Calculated properties

atomic Al adsorbed on Al/Rh-terminated RhAl(110) precovered with 8.9 O per nm², periodic surface cell of 1.01 square nanometres / rev-vdW-DF2 (remark: the surface itself rearranges; may include a further rebuilding of the surface) / net charge of the adsorbed species by Bader analysis: 2.42 e / Δφ on adsorption: -0.27 eV / highest-frequency harmonic mode of the adsorbate: 666 cm-1